Simulation summary

In2Sb2Te5S (space group No. 8) by rVV10 → volume 32.2 Å³/atom